monoclinic SnSi2O6 (space group C2, no. 5) by r²SCAN+D3(BJ) (remark: doubtful: it includes the strain energy of another functional's geometry) → mixing enthalpy with respect to P3221 SiO2 and P3221 SnO2 3.203 meV per atom